A Zn atom (bonded to 4 O; 3.64 Å from the defect) at an O vacancy holding one H (charge -1; as H on metal; the missing O was bonded to 1 In and 3 Zn; nearest metals Zn at 2.0 Å, Zn at 2.1 Å, Zn at 2.4 Å, In at 2.5 Å and Zn at 3.1 Å) in amorphous oxide of In and Zn in the atomic ratio 1:3 was studied in HSE06 on r2SCAN geometries (remark: such values missed their lab check; a learned potential made the glass; it may ionize in a larger cell; metals trap two of the electrons, and in HSE06 such forms are almost never as stable as charge +1; includes a lasting rearrangement of the glass), where its nuclear quadrupole coupling constant C_Q of ⁶⁷Zn equals -21.5 MHz.
Within r2SCAN-D4/SMD//B3LYP-D4, the H3PO4-aided aqueous reaction of water with the SiO2 model cluster Si(OH)3-OSiH3 that breaks the Si–O bond (3 additional explicit H₂O, etchant at 1 mol L⁻¹, associative reaction path) (remark: this method missed its lab check; in ωB97M-V/SMD it lies below a neighboring minimum, so is no barrier from that side) is found to have a Gibbs free energy of TS3 (H transfer) relative to the separated reactants at 25 °C of 62.1 kJ/mol and a relative Gibbs energy of TS4 (Si-O bond breaking, 25 °C, separated reactants set to zero) of 73.4 kJ/mol.
dissociative electron attachment to gas-phase SnOBr2 yielding SnOBr⁻ + Br was studied in r2SCAN-D4//ωB97X-D3(BJ) (remark: not checked against measurements), where its thermodynamic threshold (T = 0 K) equals -0.80 eV.
Within ωB97M-V//ωB97X-D3(BJ), gaseous Hf(NMe2)2(NEtMe) (name: bis(dimethylamido)(ethylmethylamido)hafnium) (remark: more diffuse functions might bind the anion more) is found to have a proportion of Hf 5d character in the extra electron's orbital in the optimised anion structure of 51 %, a proportion of Hf 6s character in the extra electron's orbital in the optimised anion structure of 35 %, an excess-electron MO fraction outside the free atoms' occupied AO shells (optimized anion) of 6 % and an RMS radius of the excess-electron orbital in the relaxed anion of 2.5 Å.
2H-WS2 (P63/mmc) with a substitutional As_S density of 5.7×10²⁰ cm⁻³ (1.56% of the S sublattice) (layered bulk crystal, periodic neutral dopants, pristine r2SCAN+rVV10 cell, no SOC) was studied in TASK on r2SCAN+rVV10 geometries (remark: not checked against measurements), where its number of delocalised holes introduced per dopant equals 1.
Within r2SCAN+rVV10, a full inhibitor layer of acetic acid (bound by AcOH + OH* → C2H3O2* + H2O) on hydroxylated monoclinic ZrO2(-111), with 4.5 bridging OH per nm² (1.33 nm² cell, 4.5 molecules per nm²) is found to have a slab highest occupied molecular orbital (HOMO) energy, E − E_vac of -5.70 eV and a slab CBM position on the absolute (vacuum) energy scale of -1.26 eV.
the gas-phase dissociation MoO(NMe2)⁺ → Mo(NMe2) + O⁺ was studied in ωB97M-V//ωB97X-D3(BJ) (remark: not checked against measurements), where its dissociation energy at 0 K equals 13.23 eV.
Within HSE06-D3(BJ)//r2SCAN+rVV10, the reaction [C6H5N]H* + MoO2Cl2 → [C6H5N]MoO2Cl* + HCl at a full inhibitor layer of aniline (bound by aniline + OH* → C6H6N* + H2O; 4.5 per nm²), less one molecule per cell, on amorphous Al2O3 film surface with an areal OH density of 7.2/nm² (cell footprint 1.11 nm²) (remark: not checked against measurements; one patch of a glass that a learned potential made; the slab has a lower form) is found to have an ETS relative to the separated reactants of 0.06 eV, an ETS − EIS, with the adsorbed state as initial state (IS) of 0.62 eV, an energy change of reaction from isolated reactants to adsorbed products of -0.41 eV and a ΔE_rxn (separated reactants → separated products) of -0.21 eV.
Within r2SCAN+rVV10, Al/Ta co-substituted rutile TiO2 (1 Al and 1 Ta per 8 f.u., each replacing one Ti) (most stable configuration found, (110)-oriented film, +2% in-plane biaxial strain, P1 symmetry) (remark: not checked against measurements; for one orientation of the dopants) is found to have a maximum O displacement from the ideal position of 0.05 Å.
TiCl4 adsorbed on 4H-SiC(0001) with monolayer H termination of the top Si atoms (undissociated, 1.02 molecules/nm²) was studied in CCSD(T)-corrected RPA+rSE//r2SCAN+rVV10 (remark: not checked against measurements; the cluster correction is less sure than usual), where its E_slab+ads − E_slab − E_ads,free equals -0.30 eV.
Within r2SCAN+rVV10, a Hf atom (bonded to 4 F, and to O of the surface) of intact adsorbed HfF4 on TiN(111) covered by 2/3 ML O + 1/3 ML OH, both on the N sites that continue the bulk lattice (coverage 1.08 × 10¹⁴ cm⁻²) (remark: an idealized termination) is found to have a Hf-F bond length (min) of 1.90 Å, a maximum bond distance r_max(Hf–F) of 1.94 Å, a distance from adsorbate Hf to the bonded surface O atom of 2.22 Å and a vertical offset Δz from the highest non-H atom of the pre-adsorption surface of 2.3 Å.
the dissociative attachment process e + AsHBr → Br⁻ + AsH in the gas phase was studied in PBE0-D3(BJ)//ωB97X-D3(BJ) (remark: not checked against measurements), where its thermodynamic threshold (T = 0 K) equals -0.57 eV.